First-principles data

Q: What does r2SCAN+rVV10 give for aluminum zinc indium oxide glass (Zn/(Al+Zn+In) = 0.35, In/(Al+Zn+In) = 0.26) (remark: a learned potential made the glass)?
A: The minimum thermal conductivity κ_min at 300 K from the Cahill model is 1.1 W m-1 K-1, the Cahill–Pohl κ_min in the high-temperature limit is 1.3 W m-1 K-1, the P-wave velocity V_P is 5.80 km/s and the transverse sound velocity v_t is 2.95 km/s.